Calculated properties

We ran r2SCAN+rVV10 on a slab model of the orthorhombic Pca21 ZrO2 (110) surface (free-standing, 8 cation layers) (polar c axis, +1.5% in-plane biaxial strain, unpassivated) (remark: not checked against measurements; the k-mesh can miss a band edge) and found that its IP (average of both sides) is 5.97 eV, its electron affinity averaged over both surfaces is 1.90 eV and its calculated E_gap (counting any surface states) is 4.07 eV.

When an m-HfO2 (-111) slab in vacuum (P21/c, 3 cation layers) (F substituted for O at 2 F per O, 4 O replaced per 44 Å² on each face) is calculated with one-shot HSE06 on r2SCAN+rVV10 orbitals and geometries (remark: this method missed its lab check; the k-mesh can miss a band edge), the IP (bulk VBM, average of both sides) is 10.60 eV.

We ran r2SCAN+rVV10 on a free-standing Hf0.5Zr0.5O2 slab (parent phase: non-polar orthorhombic Pbcn, orientation: (100), cation layers: 6) (clean film at a biaxial strain of +1.5%, Hf planes alternating with Zr planes, indexed to a 4.9 × 5.7 × 5.2 Å bulk cell) (remark: not checked against measurements; the k-mesh can miss a band edge) and found that its IP (average of both sides) is 7.69 eV, its electron affinity averaged over both surfaces is 3.01 eV and its calculated E_gap (counting any surface states) is 4.67 eV.